DFT results

crystal & space group & case & method & E$_f$ [eV atom⁻¹] & measured \\
\hline
CdCuAgSiSe$_4$ & No. 82 & - & r2SCAN+rVV10 & -0.43 & - \\
CsEr2Ag3Te5 & Cmcm & - & r2SCAN+rVV10 & -1.02 & - \\
MnNi$_6$Zn intermetallic & No. 123 & - & r2SCAN & -0.15 & - \\
In$_2$Sn$_5$Bi$_2$ intermetallic & No. 12 & - & r2SCAN+rVV10 & 0.14 & - \\
CaSiAsP & No. 24 & - & r2SCAN & -0.74 & - \\
magnesium zirconium oxide MgZr$_2$O$_5$ & No. 63 & - & r2SCAN & -3.51 & - \\
nickel titanium oxide Ni$_2$TiO$_4$ & No. 227 & - & r2SCAN & -2.10 & - \\
Li8CuTa7O24 & P1 & - & r2SCAN & -2.54 & - \\
copper cadmium oxide Cu$_2$CdO$_4$ & No. 88 & - & r2SCAN & -0.87 & - \\
ZrFeSi & Pnma & - & r2SCAN & -0.70 & - \\
silver copper gallium telluride AgCu$_3$Ga$_4$Te$_8$ & No. 1 & - & r2SCAN+rVV10 & -0.31 & - \\
sodium tin selenide Na$_2$SnSe$_3$ & No. 14 & - & HSE06 & -0.88 & - \\
monoclinic Ga$_2$S$_3$ & No. 9 & - & r2SCAN & -0.81 & formation enthalpy -122.8 kcal/mol, or -1.065 eV/atom (298 K) \\
HgAg$_2$GeS$_4$ & No. 7 & - & r2SCAN & -0.30 & - \\
dysprosium iron silicide DyFeSi & No. 129 & - & r2SCAN & -0.56 & - \\
NdAuGa$_3$ intermetallic & No. 107 & - & r2SCAN & -0.68 & - \\
FeSn$_4$ intermetallic & No. 123 & spin polarization neglected & r2SCAN & 0.22 & - \\
strontium vanadium oxide Sr$_{16}$V$_{12}$O$_{39}$ & No. 1 & - & r2SCAN+U & -2.97 & - \\
Ca4Pd4Si3 & C2/c & - & r2SCAN & -0.84 & - \\
ZrNF & No. 14 & - & HSE06 & -2.71 & - \\
calcium cadmium hafnium oxide Ca$_7$CdHf$_{12}$O$_{32}$ & No. 8 & - & r2SCAN & -3.54 & - \\
Y$_{12}$Co$_5$Hg intermetallic & No. 71 & - & r2SCAN & -0.14 & - \\
K$_2$Ag$_4$In$_3$ intermetallic & No. 12 & - & r2SCAN & -0.03 & - \\
Mg7PtMo16O32 & Fmm2 & - & r2SCAN+U & -2.12 & - \\
As$_3$Se$_2$ & No. 166 & - & rev-vdW-DF2 & -0.03 & - \\
RhPd intermetallic & No. 166 & - & r2SCAN & 0.04 & - \\
K3AuSi4 & Pmmn & - & r2SCAN & -0.21 & - \\
KSO2Br & Pmmn & - & r2SCAN+rVV10 & -1.47 & - \\
calcium bismuth indium oxide Ca$_8$BiIn$_{15}$O$_{32}$ & No. 166 & - & r2SCANh & -2.21 & - \\
CaZn$_3$Ga intermetallic & No. 107 & - & r2SCAN & -0.34 & - \\
Nb$_3$Ga intermetallic & No. 86 & - & r2SCAN+rVV10 & -0.20 & - \\
Mn5SiB2 & I4/mcm & - & r2SCAN & -0.35 & - \\